Simulation summary

According to r2SCAN+rVV10, a freestanding (001)-oriented Hf<sub>0.5</sub>Zr<sub>0.5</sub>O<sub>2</sub> thin film 6 cation layers thick, cut from the ferroelectric orthorhombic Pca2_1 phase (polar axis c, Hf and Zr in alternate planes, with 2 × (O replaced by NH) on each face per 26 Å² cell, faces named by its polarization as cut) (remark: not checked against measurements; the film left that phase as it relaxed, and what it became depends on the search; rough, as the bare film leaves this phase) has an E<sub>sub</sub> per O replaced by NH (referenced to the clean slab, NH<sub>3</sub> consumed, H<sub>2</sub>O formed, negative if favored) of 1.049 eV.
According to LDA on r2SCAN+rVV10 geometries, a freestanding (101)-oriented HfO<sub>2</sub> thin film 6 cation layers thick, cut from the ferroelectric orthorhombic Pca2_1 phase (c-axis polarization, per 36 Å² cell: 1 extra OH⁻ on the positive side, 1 extra H⁺ on the negative side) (remark: not checked against measurements; the bare film is only metastable) has an E(products) − E(reactants) per pair of charges put on the faces when the bare slab takes up H<sub>2</sub>O of -3.542 eV.
At the PBEsol on r2SCAN+rVV10 geometries level, a freestanding (011)-oriented ZrO<sub>2</sub> thin film 8 cation layers thick, cut from the ferroelectric orthorhombic Pca2_1 phase (polar axis along c, 1 H<sub>2</sub>O adsorbed on each surface per 38 Å² cell) (remark: the same calculation in r2SCAN+rVV10 missed its lab check; includes the effect of the field from its faces' net charge; the bare film is only metastable; it may have no barrier to the lower form; only metastable) shows an adsorption energy per H<sub>2</sub>O relative to the bare film (negative if favorable) of -1.722 eV.